Formula; Space group; Case; Functional; Remark; Result
sinoite (Si₂N₂O); -; F substitutional on O complexed with a F substitutional on O, charge -1, spin 1/2, about Cs symmetry, nucleus: F with 2 Si at 1.91 to 1.92 Å, part of the defect, 1.91 Å from the atom with the most spin; r²SCAN on HSE06 geometries; "this charge is never the stable one; in a test radical the isotropic part was over 25% off the all-electron value"; "a_iso(¹⁹F) 485 MHz; ¹⁹F dipolar hyperfine coupling T (A∥ = A_iso + 2T) 145 MHz"
HfO2; Pca21; F on O's site next to Ti on Hf's site, charge +2, spin 1/2, on the O site with 3 Hf at a mean 2.10 Å, about C1 symmetry, nucleus: F with 2 Hf at 2.10 to 2.22 Å and 1 Ti at 2.47 Å, part of the defect, 2.77 Å from the atom with the most spin; r²SCAN on HSE06 geometries; "the electron may be partly the host's own; in a test radical the isotropic part was over 25% off the all-electron value"; "a_iso(¹⁹F) -9.24 MHz; ¹⁹F dipolar hyperfine coupling T (A∥ = A_iso + 2T) 1.25 MHz"
4H-SiC; P63mc; F on C's site next to Ge on Si's site, 4H polytype, charge 0, spin 1/2, on the hexagonal site of Si and the quasi-cubic site of C, about C1 symmetry, nucleus: F with 1 Si at 1.65 Å, part of the defect, 2.27 Å from the atom with the most spin; r²SCAN on HSE06 geometries; in a test radical the isotropic part was over 25% off the all-electron value; "a_iso(¹⁹F) 154 MHz; ¹⁹F dipolar hyperfine coupling T (A∥ = A_iso + 2T) 14.0 MHz"
monoclinic ZrO₂; P2₁/c, no. 14; F at an interstitial site complexed with a Nb substitutional on Zr, charge -1, spin 1/2, about C1 symmetry, nucleus: F with 3 Zr at 2.19 to 2.40 Å and 4 O at 2.29 to 2.45 Å, part of the defect, 3.31 Å from the atom with the most spin; PBEsol on HSE06 geometries; in a test radical the isotropic part was over 25% off the all-electron value; "a_iso(¹⁹F) -0.69 MHz; ¹⁹F dipolar hyperfine coupling T (A∥ = A_iso + 2T) 2.56 MHz"
α-Al2O3; R-3c; F on O's site next to Zr on Al's site, charge -1, spin 1/2, about C1 symmetry, nucleus: F with 1 Al at 1.73 Å and 1 Zr at 2.11 Å, part of the defect, 2.11 Å from the atom with the most spin; r²SCAN on HSE06 geometries; in a test radical the isotropic part was over 25% off the all-electron value; "a_iso(¹⁹F) 101 MHz; ¹⁹F dipolar hyperfine coupling T (A∥ = A_iso + 2T) 56.7 MHz"
rutile SnO₂; -; F substitutional on O complexed with an Al substitutional on Sn, charge +1, spin 1/2, about Cs symmetry, nucleus: F with 2 Sn at 2.18 to 2.19 Å and 1 Al at 2.21 Å, part of the defect, 2.98 Å from the atom with the most spin; DD-PBE0 on HSE06 geometries; -; "a_iso(¹⁹F) -6.29 MHz; ¹⁹F dipolar hyperfine coupling T (A∥ = A_iso + 2T) 1.46 MHz; net unpaired spin inside the atomic Voronoi polyhedron -0.001 electrons"